DFT results

At the r2SCAN level, FrGaO2 (Ima2) shows an average net Bader charge per Fr atom of 0.85 e, an average net Bader charge per Ga atom of 1.94 e and an average net Bader charge per O atom of -1.40 e.

According to r²SCAN+rVV10, C34H20CaO8 (P-1) has an average net Bader charge per Ca atom of 1.68 e, an average net Bader charge per H atom of 0.12 e, an average net Bader charge per C atom of 0.18 e and an average net Bader charge per O atom of -1.28 e.

At the r2SCAN level, Mo14TiHf (Cmmm) shows an average net Bader charge per Hf atom of 1.11 e, an average net Bader charge per Ti atom of 1.20 e and an average net Bader charge per Mo atom of -0.17 e.

According to r2SCAN, AuCu3Sr2As4 (P-4m2) has an average net Bader charge per Sr atom of 1.43 e, an average net Bader charge per Cu atom of 0.09 e, an average net Bader charge per Au atom of -0.50 e and an average net Bader charge per As atom of -0.66 e.